## scheelite zirconium germanate
a fit to the RPA's screening (on r2SCAN's bands) results
range-separation parameter: 1.50 Å⁻¹

## LaCO (space group #12)
a fit to the RPA's screening (on r2SCAN's bands) results
range-separation parameter: 1.37 Å⁻¹

## titanium tin oxide TiSnO4 (space group #65)
a fit to the RPA's screening (on r2SCAN's bands) results
range-separation parameter: 1.43 Å⁻¹

## Li2Tl2GeTe4 (space group Fmm2)
a fit to the RPA's screening (on r2SCAN's bands) results
range-separation parameter: 1.14 Å⁻¹

## NaCl-type strontium oxide
a fit to the RPA's screening (on r2SCAN's bands) results
range-separation parameter: 1.39 Å⁻¹

## Nd3Ga3Al2SnO14 (space group #150)
a fit to the RPA's screening (on r2SCAN's bands) results
range-separation parameter: 1.39 Å⁻¹

## gallium aluminum oxide GaAlO3 (space group #33)
a fit to the RPA's screening (on r2SCAN's bands) results
range-separation parameter: 1.47 Å⁻¹

## indium gallium phosphide InGa2P3 (space group #9)
a fit to the RPA's screening (on r2SCAN's bands) results
range-separation parameter: 1.23 Å⁻¹

## Tl2Te2O5 (space group #14)
a fit to the RPA's screening (on r2SCAN's bands) results
range-separation parameter: 1.26 Å⁻¹

## tantalum oxynitride (space group #12)
a fit to the RPA's screening (on r2SCAN's bands) results
range-separation parameter: 1.33 Å⁻¹

## magnesium nickel fluoride MgNiF6 (space group #225)
a fit to the RPA's screening (on r2SCAN's bands) results
range-separation parameter: 1.30 Å⁻¹

## mercury cadmium sulfide HgCd3S4 (space group #215)
a fit to the RPA's screening (on r2SCAN's bands) results
range-separation parameter: 1.22 Å⁻¹